DFT results

| Crystal | Theory | Minimum distance across the interface d_min [Å] | Interface dipole Δ [eV] |
|---|---|---|---|
| CaTa4O11(10-12) with a VP(10-10) overlayer | r2SCAN+rVV10 | 1.80 | 0.17 |